First-principles data

* bare Ni(111), surface Ni atom (bonded to H and 9 Ni; level with the adsorbate-free surface's top heavy atom; one of 2 alike) beside the adsorbed product of the step NH3 → NH2* + H* (NH3 dissociates at a bond to H), coverage 1.20 per nm²: r2SCAN on r2SCAN+rVV10 geometries (remark: the product may have lower forms) Bader charge of Ni (ground state) 0.03 e, Bader charge of Ni (with the core hole, counting its charge) 0.19 e, local spin moment of Ni (ground state) 0.60 μB, local spin moment of Ni (with the core hole) -0.04 μB, range of the initial-state Ni 2p3/2 shifts over the like atoms (highest less lowest) 0.05 eV
* an extra Ni atom in amorphous In2O3, charge +2, mean over cells: DFT (r2SCAN) (remark: a learned potential made the glass; charge or spin leaves the guest in some cells; an electronic state is unsure) Bader charge of Ni (at the start of migration) 1.29 e, net spin moment (at the start of migration) 1 μB, distance from Ni to its nearest atom (at the start of migration) 1.91 Å, strain energy of the glass (at the start of migration) 3.89 eV
* Ni atom dissolved interstitially in amorphous MgSiO3, charge +2 e, most stable site in each amorphous cell, cell-averaged: DFT (r2SCAN) (remark: a learned potential made the glass) Bader charge of Ni 1.26 e, net spin moment 2 μB
* orthorhombic ZrSi2 [Cmcm], Ni diffusion by exchange with a vacancy, replacing Si, paired with a vacancy on the Si sublattice, axis lengths c < a < b: DFT (r2SCAN) Bader charge of Ni (in the lowest state) -1.09 e, magnetic moment of Ni (in the lowest state) 0 μB, relaxation volume (in the lowest state) 0.1 Å³, shortest Ni-Si distance (in the lowest state) 2.18 Å
* bare NiSi(010), in the setting Pnma, whose b is the shortest axis, surface Ni atom (bonded to 6 Si, and to Ti of the adsorbate; 1.4 Å below the adsorbate-free surface's top heavy atom) beside intact adsorbed Ti(OMe)4, coverage 0.89 per nm²: r2SCAN on r2SCAN+rVV10 geometries (remark: the thin slab distorts; the surface is metastable, as it has a lower form; partly dissociated, with a bond stretched by over 18%) Bader charge of Ni (ground state) -0.47 e, Bader charge of Ni (with the core hole, counting its charge) -0.09 e
* Ni atom dissolved interstitially in amorphous Zr2Al2O7, charge +3 e, most stable site in each amorphous cell, cell-averaged: DFT (r2SCAN) (remark: a learned potential made the glass) Bader charge of Ni 1.40 e, net spin moment 1 μB
* an extra Ni atom in amorphous Zn2SiO4, charge 0, mean over cells: DFT (r2SCAN) (remark: a learned potential made the glass; charge or spin leaves the guest in some cells) Bader charge of Ni (at the transition state of migration) 0.52 e, net spin moment (at the transition state of migration) 1 μB, distance from Ni to its nearest atom (at the transition state of migration) 1.85 Å, strain energy of the glass (at the transition state of migration) 1.08 eV
* extra Ni atom in amorphous SiO2 with one OH group per six Si, charge state 0, averaged over cells: DFT (r2SCAN) (remark: the glass is a bond-switching model) Bader charge of Ni (at the start of migration) 1.15 e, net spin moment (at the start of migration) 2 μB, distance from Ni to its nearest atom (at the start of migration) 1.61 Å, strain energy of the glass (at the start of migration) 6.34 eV
* cubic AlOs [Pm-3m], Ni_{Os} center: DFT (r2SCAN) Bader charge of Ni -0.92 e, magnetic moment of Ni 0 μB, relaxation volume -2.4 Å³, shortest Ni-Al distance 2.59 Å, shortest Ni-Os distance 2.99 Å
* hexagonal NbB2 [P6/mmm], Ni_{i} migration: DFT (r2SCAN) Bader charge of Ni (at the transition state) -0.38 e, magnetic moment of Ni (at the transition state) 0 μB, relaxation volume (at the transition state) 16.9 Å³, shortest Ni-B distance (at the transition state) 1.89 Å, shortest Ni-Nb distance (at the transition state) 2.12 Å
* cubic AlRh [Pm-3m], Ni diffusion by exchange with a vacancy, Al-site substitutional–vacancy pair, vacancy also on the Al site: DFT (r2SCAN) Bader charge of Ni (at the transition state) 0.30 e, magnetic moment of Ni (at the transition state) 1.08 μB, relaxation volume (at the transition state) 0.1 Å³, shortest Ni-Rh distance (at the transition state) 2.33 Å
* an extra Ni atom in amorphous Y2Si2O7, charge +1, mean over cells: DFT (r2SCAN) (remark: a learned potential made the glass) Bader charge of Ni (at the start of migration) 0.69 e, net spin moment (at the start of migration) 1 μB, distance from Ni to its nearest atom (at the start of migration) 1.98 Å, strain energy of the glass (at the start of migration) 1.31 eV